DFT results

Calculations on In4AgNiCo5Pd (Pmm2) with LDA (remark: doubtful: it includes the strain energy of another functional's geometry) yield a ΔH_mix relative to PdNi6AgIn4 (Pmm2) and PdCo6AgIn4 (Pmm2) of 6.089 meV atom⁻¹.
With PBE, we obtain for In4AgNi5CoPd (Pmm2) (remark: doubtful: the cell and its end members may not have kept one structure) a ΔH_mix relative to PdNi6AgIn4 (Pmm2) and PdCo6AgIn4 (Pmm2) of 9.243 meV atom⁻¹.